DFT results

- In₆AlP₃As₄ (space group #160): HSE (remark: doubtful: it includes the strain energy of another functional's geometry) formation energy -0.09 eV/atom
- Sn₄PbSe₅ (space group #87): r²SCAN formation energy -0.46 eV/atom
- La₆CoSn₂ (space group #189): r2SCAN+rVV10 formation energy -0.48 eV/atom
- Ni₄Cu₃Zn (space group #139): LDA (remark: doubtful: it includes the strain energy of another functional's geometry) formation energy -0.02 eV/atom
- W₂CrTe₄Se₂ (space group #156): r²SCAN (remark: doubtful: it includes the strain energy of another functional's geometry) formation energy -0.20 eV/atom
- Sr₂HfPt₄Ga₃ (space group #115): mBEEF (remark: doubtful: it includes the strain energy of another functional's geometry) formation energy -0.97 eV/atom
- BiInTe₃ (space group #160): rVV10 formation energy -0.22 eV/atom
- In₃Al₂As₄Sb (space group #160): SevenNet-l3i5 (machine-learned potential) formation energy -0.26 eV/atom